Computed values

| Formula | Functional | Log10 of the contact resistivity in Ω cm² |
|---|---|---|
| Si0.5Ge0.5 contacted by amorphous Ti0.50(Si,Ge)0.50 (wide sample 7) with Ga in place of Ge at site 5 of plane 3 (neighboring atoms: 2 Ge, 2 Si) | a tunnelling model on HSE06 with spin–orbit coupling (our DFT code) | -9.24 |
| Se substituting for Ge in plane 1 at the interface of amorphous Ti0.33(Si,Ge)0.67 on Si0.5Ge0.5 (site 3, with 1 Ti, 2 Ge and 1 Si neighbors, sample 2) | a tunnelling model on HSE06 with spin–orbit coupling | -9.28 |
| Sb-doped a-Ti0.50Si0.50/Si contact sample 23 (dopant on Si site 4, layer 2, coordination: 2 Ti + 3 Si) | a tunnelling model on r2SCAN (VASP, relaxed, force limit: 0.01) | -9.34 |
| Si0.5Ge0.5 contacted by amorphous Ti0.50(Si,Ge)0.50 (wide sample 9) with C in place of Ge at site 5 of plane 2 (neighboring atoms: 3 Ge, 1 Si) | a tunnelling model on r2SCAN (our DFT code, unrelaxed) | -8.78 |
| substitutional S on Si site 3 (2 Ge and 2 Si neighbours) in plane 4 of the a-Ti0.50(Si,Ge)0.50/Si0.5Ge0.5 contact (wide sample 3) | a tunnelling model on r2SCAN (VASP, relaxed) | -9.29 |
| interstitial In in the amorphous film of an a-Ti0.50Si0.50/Si contact (site 2, 2 Ti and 6 Si neighbors, sample 21) | a tunnelling model on r2SCAN (VASP, relaxed, spin orbit: False) | -8.95 |
| boron dopant occupying void site 1, next to 2 Pt, in the amorphous Pt0.50Si0.50 layer of a contact to silicon (sample 3) | a tunnelling model on HSE06 with spin–orbit coupling | -9.13 |
| Sb-doped a-Ni0.50Si0.50/Si contact sample 1 (dopant on Si site 4, layer 2, coordination: 2 Ni + 3 Si) | a tunnelling model on r2SCAN (VASP, relaxed) | -9.26 |
| Sb_Si at the a-Co0.50Si0.50/Si contact (plane 3, site 1, 4 Si neighbours, sample 2) | a tunnelling model on HSE06 (VASP, unrelaxed) | -9.36 |
| As_Si at the a-Ti0.50Si0.50/Si contact (plane 5, site 1, 4 Si neighbours, wide sample 1) | a tunnelling model on r2SCAN (VASP, relaxed, k points: 3) | -9.50 |
| P in a void of the film (site 1, with 1 Ti, 2 Ge and 4 Si as neighbours) at a contact of amorphous Ti0.50(Si,Ge)0.50 on Si0.5Ge0.5, sample 14 | a tunnelling model on HSE06 with spin–orbit coupling | -8.75 |
| S for Ge in plane 2 (site 2, with 4 Ge as neighbours) at a contact of amorphous Ti0.50Ge0.50 on Ge, sample 1 | a tunnelling model on r2SCAN (VASP, relaxed) | -9.57 |
| Ga_Si in the film at the a-Ti0.50Si0.50/Si interface (sample 8, site 13, neighbors: 6 Ti, 1 Si) | a tunnelling model on HSE06 with spin–orbit coupling | -8.60 |
| Sb for Ge in plane 3 (site 4, with 1 Ti, 1 Ge and 3 Si as neighbours) at a contact of amorphous Ti0.33(Si,Ge)0.67 on Si0.5Ge0.5, sample 4 | a tunnelling model on r2SCAN (VASP, relaxed) | -9.32 |
| P-doped a-Ti0.50Si0.50/Si contact sample 11 (dopant on Si site 1, layer 2, coordination: 1 Ti + 4 Si) | a tunnelling model on r2SCAN (VASP, relaxed) | -9.30 |
| S dopant occupying Si site 15 in the amorphous Ti0.50Si0.50 contact film on Si (wide sample 8, neighboring atoms: 6 Ti and 2 Si) | a tunnelling model on r2SCAN (VASP, relaxed, force limit: 0.01) | -9.10 |